{"compound": "alpha-Al₂O₃", "system": "silver at an interstitial site, net charge +2, spin state S = 1/2, defect symmetry ~Ci", "method": "r²SCAN on HSE06 geometries", "N↑ − N↓ summed over all Ag atoms [electrons]": 0.43, "N↑ − N↓ summed over all Al atoms [electrons]": -0.01, "N↑ − N↓ summed over all O atoms [electrons]": 0.58}